{"compound": "V2CrCu", "space_group": "P4/mmm", "method": "PET-OMat-S (machine-learned potential)", "ΔE_f [eV/atom]": 0.11}
{"compound": "Ge3Sc2Se3Te3", "space_group": "R3m", "method": "SCAN+rVV10", "remark": "doubtful: it includes the strain energy of another functional's geometry", "ΔE_f [eV/atom]": -0.71}
{"compound": "LaScOS2", "space_group": "P4/nmm", "method": "vdW-DF2", "ΔE_f [eV/atom]": -2.78}
{"compound": "Pt6Mn5Fe", "space_group": "C2/m", "method": "BEEF-vdW", "remark": "doubtful: it includes the strain energy of another functional's geometry", "ΔE_f [eV/atom]": -0.17}